Simulation summary

| compound | symmetry | system | functional | remark | result |
|---|---|---|---|---|---|
| orthorhombic Mn5Ge | Cmmm, #65 | - | DFT-PBEsol | doubtful | lowest q = 0 optical phonon frequency ν_opt (minus sign if imaginary) 183.4 cm⁻¹ |
| tetragonal Cd3Hg2Se5 | I-4m2, #119 | uniaxial strain ε = -1% along [100] | Stillinger-Weber (force field) | - | lowest q = 0 optical phonon frequency ν_opt (minus sign if imaginary) 43.49 cm⁻¹ |
| tetragonal Hf4PdGa | I422, #97 | - | PET-MAD-S 1.6 (machine-learned potential) | - | lowest q = 0 optical phonon frequency ν_opt (minus sign if imaginary) 84.26 cm⁻¹ |
| monoclinic RbHS | P2_1/m, #11 | - | DFT-r2SCAN | doubtful: two programs disagree under PBEsol | lowest q = 0 optical phonon frequency ν_opt (minus sign if imaginary) 35.82 cm⁻¹ |
| rhombohedral BaPt3 | R-3m, #166 | -4.5% [11-20] uniaxial strain, lateral dimensions fixed | MACE-MPA-0 (machine-learned potential) | - | lowest q = 0 optical phonon frequency ν_opt (minus sign if imaginary) 37.47 cm⁻¹ |
| tetragonal WCoIrRh | I-4m2, #119 | - | DFT-r2SCAN | - | lowest q = 0 optical phonon frequency ν_opt (minus sign if imaginary) 131.4 cm⁻¹ |
| Mg2ZnS3 | P63/mcm | - | DFT-PBEsol | - | lowest q = 0 optical phonon frequency ν_opt (minus sign if imaginary) 84.79 cm⁻¹; average κ_L at 300 K 4.700 W/(m·K); in-plane (⊥ c) lattice thermal conductivity at 300 K 4.099 W/(m·K); lattice thermal conductivity in the c direction at 300 K 5.902 W/(m·K); direction-averaged lattice contribution to the thermal conductivity at 300 K with every element isotopically pure 4.828 W/(m·K) |
| trigonal LaPbSbO6 | P312, #149 | pressure: 10 GPa | DFT-PBEsol | - | lowest q = 0 optical phonon frequency ν_opt (minus sign if imaginary) 49.97 cm⁻¹; average ε_∞ 4.440; orientationally averaged refractive index in the long-wavelength limit 2.107; birefringence Δn (n_e − n_o) -0.146 |
| monoclinic MoAs2 | C2/m, #12 | under biaxial strain of +0.8% in the (001) plane | DFT-r2SCAN | - | lowest q = 0 optical phonon frequency ν_opt (minus sign if imaginary) 140.9 cm⁻¹ |
| trigonal Cs3ClBr2 | P-3m1, #164 | - | DFT-PBEsol | - | lowest q = 0 optical phonon frequency ν_opt (minus sign if imaginary) 38.02 cm⁻¹; average ε_∞ 2.608; orientationally averaged refractive index in the long-wavelength limit 1.615; birefringence Δn (n_e − n_o) 0.000 |
| monoclinic NaTlS5 | Cm, #8 | - | DFT-r2SCAN | - | lowest q = 0 optical phonon frequency ν_opt (minus sign if imaginary) 41.95 cm⁻¹; average ε_∞ 5.144; orientationally averaged refractive index in the long-wavelength limit 2.268 |
| hexagonal MoN | P6_3/mmc, #194 | under biaxial strain of +2.4% in the (10-10) plane | DFT-r2SCAN | - | lowest q = 0 optical phonon frequency ν_opt (minus sign if imaginary) 95.55 cm⁻¹ |
| CsK2RbAu2P2 | Pm | -2% biaxial strain in the (001) plane | DFT-HSE06 | - | lowest q = 0 optical phonon frequency ν_opt (minus sign if imaginary) 39.60 cm⁻¹ |
| elpasolite K2LiAlH6 | - | under biaxial strain of -0.8% in the (001) plane | DFT-r2SCAN | - | lowest q = 0 optical phonon frequency ν_opt (minus sign if imaginary) 154.5 cm⁻¹; average ε_∞ 3.271; orientationally averaged refractive index in the long-wavelength limit 1.809; birefringence Δn (n_e − n_o) 0.007 |
| CsMg4PAs2 | P4/mmm | +2% biaxial strain in the (100) plane | DFT-HSE06 | - | lowest q = 0 optical phonon frequency ν_opt (minus sign if imaginary) 30.22 cm⁻¹ |
| monoclinic As4Te4SeS | P2/m, #10 | - | r2SCAN+D3(BJ) | - | lowest q = 0 optical phonon frequency ν_opt (minus sign if imaginary) 15.27 cm⁻¹ |
| monoclinic Ta2Li | P2_1/m, #11 | pressure: 5 GPa | DFT-r2SCAN | - | lowest q = 0 optical phonon frequency ν_opt (minus sign if imaginary) 47.44 cm⁻¹ |
| tetragonal Pt8Cu | I4/mmm, #139 | - | DFT-r2SCAN | - | lowest q = 0 optical phonon frequency ν_opt (minus sign if imaginary) 93.70 cm⁻¹ |
| monoclinic Sr4Mg2BiAsSb2 | Pm, #6 | same cell size and shape as Ba4Mg2BiAsSb2 | DFT-r2SCAN | - | lowest q = 0 optical phonon frequency ν_opt (minus sign if imaginary) 32.10 cm⁻¹ |
| Pb2Sn2Se2STe | Cm | +2% biaxial strain in the (001) plane | DFT-HSE06 | doubtful: the cells may differ in a second way, such as a distortion that only some of them made, so their differences needn't come from the stated change | lowest q = 0 optical phonon frequency ν_opt (minus sign if imaginary) -48.66 cm⁻¹ |
| triclinic GaPSSe3 | P1, #1 | +1.5% biaxial strain in (001), no Poisson relaxation | DFT-PBEsol | - | lowest q = 0 optical phonon frequency ν_opt (minus sign if imaginary) 51.21 cm⁻¹; average ε_∞ 7.131; orientationally averaged refractive index in the long-wavelength limit 2.671 |
| tetragonal CsRbK2OI2 | I4mm, #107 | - | PET-MAD-S 1.6 (machine-learned potential) | - | lowest q = 0 optical phonon frequency ν_opt (minus sign if imaginary) 35.19 cm⁻¹ |
| trigonal GaAl2N3 | P-3m1, #164 | shear strain of +3.6% between the [0001] and [1-100] directions | DFT-PBEsol | - | lowest q = 0 optical phonon frequency ν_opt (minus sign if imaginary) 152.0 cm⁻¹; average κ_L at 300 K 18.66 W/(m·K); in-plane (⊥ c) lattice thermal conductivity at 300 K 20.30 W/(m·K); lattice thermal conductivity in the c direction at 300 K 15.39 W/(m·K); direction-averaged lattice contribution to the thermal conductivity at 300 K with every element isotopically pure 18.78 W/(m·K) |
| Ru3Si | Fm-3m | - | DFT-r2SCAN | - | lowest q = 0 optical phonon frequency ν_opt (minus sign if imaginary) 190.9 cm⁻¹ |